According to r²SCAN, the interface between a-ZrO$_2$ and SiGe (remark: a learned potential made the glass; this method failed its lab check) has an insulator density of 5.262 g/cm³ and an insulator's optical permittivity of 4.525.

At the r²SCAN level, the interface between a-Hf$_2$In$_2$O$_7$ and GaN (remark: a learned potential made the glass) shows an insulator density of 7.991 g/cm³ and an insulator's optical permittivity of 4.172.

At the r²SCAN level, the interface between a-Ta$_{0.7}$Ca$_{0.3}$O$_{2.05}$ and monolayer WS$_2$ (remark: a learned potential made the glass; this method failed its lab check) shows an insulator density of 6.231 g/cm³ and an insulator's optical permittivity of 3.615.

According to r²SCAN, the interface between a-Al$_{0.6}$Mg$_{0.4}$O$_{1.3}$ and monolayer WS$_2$ (remark: a learned potential made the glass; this method failed its lab check) has an insulator density of 2.862 g/cm³ and an insulator's optical permittivity of 2.675.

At the r²SCAN level, the interface between a-Zr$_{0.7}$Ta$_{0.3}$O$_{2.15}$ and SiGe$_3$ (remark: a learned potential made the glass; this method failed its lab check) shows an insulator density of 5.855 g/cm³ and an insulator's optical permittivity of 4.236.

According to r²SCAN, the interface between a-Ga$_2$Ti$_2$O$_7$ and monolayer MoSe$_2$ (remark: a learned potential made the glass; this method failed its lab check) has an insulator density of 3.992 g/cm³ and an insulator's optical permittivity of 3.950.

According to r²SCAN, the interface between a-B$_{0.9}$Nb$_{0.1}$O$_{1.6}$ and GaN (remark: a learned potential made the glass) has an insulator density of 1.904 g/cm³ and an insulator's optical permittivity of 2.176.

At the r²SCAN level, the interface between a-P$_{0.8}$Si$_{0.2}$O$_{2.4}$ and GaN (remark: a learned potential made the glass) shows an insulator density of 1.884 g/cm³ and an insulator's optical permittivity of 1.947.

According to r²SCAN, the interface between a-Si$_{0.7}$Al$_{0.3}$O$_{0.74}$N$_{0.74}$ and monolayer MoS$_2$ (remark: a learned potential made the glass; this method failed its lab check) has an insulator density of 2.606 g/cm³ and an insulator's optical permittivity of 2.988.

According to r²SCAN, amorphous Y0.6Zr0.4O1.7 on InGaP2 (remark: a learned potential made the glass; this method failed its lab check) has an insulator density of 5.171 g/cm³ and an insulator's optical permittivity of 4.077.

At the r²SCAN level, the interface between a-Hf$_{0.7}$Mg$_{0.3}$O$_{1.7}$ and 4H-SiC (remark: a learned potential made the glass) shows an insulator density of 8.001 g/cm³ and an insulator's optical permittivity of 3.912.

According to r²SCAN, the interface between a-P$_{0.6}$Mg$_{0.4}$O$_{1.9}$ and 4H-SiC (remark: a learned potential made the glass) has an insulator density of 2.247 g/cm³ and an insulator's optical permittivity of 2.120.

According to r²SCAN, amorphous Al2Ti2O7 on SiGe (remark: a learned potential made the glass; this method failed its lab check) has an insulator density of 3.139 g/cm³ and an insulator's optical permittivity of 3.646.

At the r²SCAN level, amorphous Ga1O1.29N0.14 on GaN (remark: a learned potential made the glass) shows an insulator density of 5.039 g/cm³ and an insulator's optical permittivity of 3.616.

At the r²SCAN level, the interface between a-Ta$_{0.9}$Si$_{0.1}$O$_{1.78}$N$_{0.45}$ and GaN (remark: a learned potential made the glass) shows an insulator density of 6.982 g/cm³ and an insulator's optical permittivity of 4.517.

At the r²SCAN level, the interface between a-Ta$_{0.8}$Ti$_{0.2}$O$_{2.4}$ and GaN (remark: a learned potential made the glass) shows an insulator density of 6.134 g/cm³ and an insulator's optical permittivity of 3.994.

At the r²SCAN level, the interface between a-B$_{0.8}$Hf$_{0.2}$O$_{1.6}$ and GaN (remark: a learned potential made the glass) shows an insulator density of 3.179 g/cm³ and an insulator's optical permittivity of 2.366.

According to r²SCAN, the interface between a-Hf$_{0.6}$Si$_{0.4}$O$_{1.45}$N$_{0.36}$ and InAlAs$_2$ (remark: a learned potential made the glass; this method failed its lab check) has an insulator density of 6.475 g/cm³ and an insulator's optical permittivity of 3.710.

At the r²SCAN level, the interface between a-Sn$_{0.6}$Ta$_{0.4}$O$_{2.2}$ and GaN (remark: a learned potential made the glass) shows an insulator density of 6.333 g/cm³ and an insulator's optical permittivity of 3.767.

According to r²SCAN, the interface between a-Si$_{0.6}$Be$_{0.4}$O$_{1.6}$ and 4H-SiC (remark: a learned potential made the glass) has an insulator density of 2.232 g/cm³ and an insulator's optical permittivity of 2.231.

At the r²SCAN level, the interface between a-Be$_{0.9}$P$_{0.1}$O$_{1.15}$ and 4H-SiC (remark: a learned potential made the glass) shows an insulator density of 2.327 g/cm³ and an insulator's optical permittivity of 2.501.

At the r²SCAN level, amorphous Sc0.6Y0.4O1.5 on GaN (remark: a learned potential made the glass) shows an insulator density of 4.289 g/cm³ and an insulator's optical permittivity of 4.027.

According to r²SCAN, amorphous Zr0.9Ti0.1O2 on 4H-SiC (remark: a learned potential made the glass) has an insulator density of 5.157 g/cm³ and an insulator's optical permittivity of 4.598.

According to r²SCAN, amorphous P0.8Si0.2O2.06N0.23 on GaN (remark: a learned potential made the glass) has an insulator density of 1.991 g/cm³ and an insulator's optical permittivity of 2.100.